Formula; Functional; Remark; Log10 of the forward rate constant in s⁻¹ (200 °C, per site at unit coverages); Log10 of the forward rate constant in s⁻¹ (300 °C, per site at unit coverages); Log10 of the forward rate constant in s⁻¹ (400 °C, per site at unit coverages); Log10 of the backward rate constant in s⁻¹ (300 °C, per site at unit coverages)
the reaction CHCHCHCHCH* + O* → CHCHCCHCH* + OH* on Ir(100); harmonic transition-state theory on r2SCAN+rVV10//rev-vdW-DF2; "the same calculation in rev-vdW-DF2 missed its lab check on barriers; a lower path, on which other bonds change too, may exist"; -0.3; 2.0; 3.6; -7.4